First-principles data

Task: estimate the DD-r2SCANH with spin-orbit coupling result for Tl<sub>2</sub>GeS<sub>4</sub> (C2/m).
Answer: excess of the least direct gap over the band gap by DD-r2SCANH 0.15 eV

Q: What does DD-r2SCANH give for cubic AlN (F-43m)?
A: The excess of the least direct gap over the band gap by DD-r2SCANH is 1.00 eV.

Task: estimate the DD-r2SCANH with spin-orbit coupling result for ZrSn2O6 (P-31m).
Answer: excess of the least direct gap over the band gap by DD-r2SCANH 0.00 eV

Q: What does DD-r2SCANH with spin-orbit coupling give for Ca<sub>2</sub>CrRe<sub>2</sub>O<sub>12</sub> (Pba2)?
A: The excess of the least direct gap over the band gap by DD-r2SCANH is 0.00 eV.

Task: estimate the DD-r2SCANH with spin-orbit coupling result for La<sub>2</sub>Ti<sub>2</sub>SiO<sub>9</sub> (C2/m).
Answer: excess of the least direct gap over the band gap by DD-r2SCANH 0.02 eV

Q: What does DD-r2SCANH with spin-orbit coupling give for CuAlSi<sub>2</sub>As<sub>4</sub> (Pc)?
A: The excess of the least direct gap over the band gap by DD-r2SCANH is 0.24 eV.

Task: estimate the DD-r2SCANH with spin-orbit coupling result for TeS<sub>2</sub> (R-3m).
Answer: excess of the least direct gap over the band gap by DD-r2SCANH 0.13 eV

Q: What does DD-r2SCANH with spin-orbit coupling give for HfSnO<sub>4</sub> (C2/c)?
A: The excess of the least direct gap over the band gap by DD-r2SCANH is 0.11 eV.

Task: estimate the DD-r2SCANH result for VO<sub>2</sub>F (Cc).
Answer: excess of the least direct gap over the band gap by DD-r2SCANH 0.01 eV

Task: estimate the DD-r2SCANH with spin-orbit coupling result for RuN3F2 (P-1).
Answer: excess of the least direct gap over the band gap by DD-r2SCANH 0.03 eV

Task: estimate the DD-r2SCANH with spin-orbit coupling result for CsNbO<sub>3</sub> (P2<sub>1</sub>/c).
Answer: excess of the least direct gap over the band gap by DD-r2SCANH 0.04 eV

Q: What does DD-r2SCANH with spin-orbit coupling give for GaSiAsSe (R3m)?
A: The excess of the least direct gap over the band gap by DD-r2SCANH is 0.64 eV.

Q: What does DD-r2SCANH give for CaV<sub>2</sub>O<sub>6</sub> (C2/m)?
A: The excess of the least direct gap over the band gap by DD-r2SCANH is 0.09 eV.

Q: What does DD-r2SCANH with spin-orbit coupling give for SrZnO2 (I-4m2)?
A: The excess of the least direct gap over the band gap by DD-r2SCANH is 0.00 eV.

Task: estimate the DD-r2SCANH result for VO(PO4) (P4/n).
Answer: excess of the least direct gap over the band gap by DD-r2SCANH 0.07 eV

Task: estimate the DD-r2SCANH with spin-orbit coupling result for HgZn<sub>2</sub>SbI<sub>3</sub> (Pmm2).
Answer: excess of the least direct gap over the band gap by DD-r2SCANH 0.02 eV

Q: What does DD-r2SCANH give for Cs<sub>2</sub>SmReN<sub>4</sub> (Pc) (remark: 4f levels left out)?
A: The excess of the least direct gap over the band gap by DD-r2SCANH is 0.02 eV.

Task: estimate the DD-r2SCANH with spin-orbit coupling result for MgSn<sub>2</sub>F<sub>6</sub> (Pmn2<sub>1</sub>).
Answer: excess of the least direct gap over the band gap by DD-r2SCANH 0.09 eV

Task: estimate the DD-r2SCANH with spin-orbit coupling result for LaYO2Te (I4mm).
Answer: excess of the least direct gap over the band gap by DD-r2SCANH 0.56 eV

Task: estimate the DD-r2SCANH with spin-orbit coupling result for SiAs<sub>4</sub>S<sub>4</sub> (I-4).
Answer: excess of the least direct gap over the band gap by DD-r2SCANH 0.34 eV

Q: What does DD-r2SCANH with spin-orbit coupling give for Ag<sub>2</sub>S<sub>3</sub> (Fdd2)?
A: The excess of the least direct gap over the band gap by DD-r2SCANH is 0.06 eV.

Q: What does DD-r2SCANH give for rock-salt CaS?
A: The excess of the least direct gap over the band gap by DD-r2SCANH is 0.92 eV.

Task: estimate the DD-r2SCANH with spin-orbit coupling result for LiGaTi<sub>2</sub>O<sub>6</sub> (P-31m).
Answer: excess of the least direct gap over the band gap by DD-r2SCANH 0.54 eV

Q: What does DD-r2SCANH with spin-orbit coupling give for ordered ZnSn<sub>0.5</sub>Ge<sub>0.5</sub>P<sub>2</sub> (I-4)?
A: The excess of the least direct gap over the band gap by DD-r2SCANH is 0.16 eV.